According to binary-encounter-Bethe (BEB) theory on G0W0 levels//ωB97X-D3(BJ), gaseous RuOI2 (name: diiodooxoruthenium) (remark: not checked against measurements; a ground state's spin is unsure) has a 70 eV total electron ionisation (EI) cross-section of 17.4 Å², a 100 eV total electron ionisation (EI) cross-section of 16.4 Å², a 200 eV total electron ionisation (EI) cross-section of 12.6 Å², a 500 eV total electron ionisation (EI) cross-section of 7.28 Å² and a 1000 eV total electron ionisation (EI) cross-section of 4.38 Å².